{"compound": "Sr₂SnF₈", "space_group": "No. 12", "method": "DFT-PBEsol", "shear modulus (Hill average) [GPa]": 21.03, "Young's modulus (Hill average) [GPa]": 56.17, "Poisson's ratio (Hill average)": 0.335, "longitudinal speed of sound in a polycrystal [km/s]": 4.450, "transverse speed of sound in a polycrystal [km/s]": 2.215}
{"compound": "Ba₂ZrTiSe₆", "space_group": "No. 225", "method": "BLYP", "shear modulus (Hill average) [GPa]": 21.28, "Young's modulus (Hill average) [GPa]": 56.34, "elastic constant C11 [GPa]": 78.25, "elastic constant C12 [GPa]": 40.85, "elastic constant C44 [GPa]": 23.19, "Poisson's ratio (Hill average)": 0.324}
{"compound": "defect chalcopyrite zinc gallium telluride", "method": "DFT-PBEsol", "shear modulus (Hill average) [GPa]": 21.56, "Young's modulus (Hill average) [GPa]": 53.60, "elastic constant C11 [GPa]": 52.55, "elastic constant C12 [GPa]": 23.98, "elastic constant C13 [GPa]": 26.24, "elastic constant C33 [GPa]": 55.09}
{"compound": "In₂GaBBi₂Sb₂", "space_group": "No. 25", "method": "PET-OMAD-S (machine-learned potential)", "shear modulus (Hill average) [GPa]": 18.33, "Young's modulus (Hill average) [GPa]": 48.61, "Poisson's ratio (Hill average)": 0.326, "longitudinal speed of sound in a polycrystal [km/s]": 3.235, "transverse speed of sound in a polycrystal [km/s]": 1.645, "elastic Debye temperature [K]": 177.1}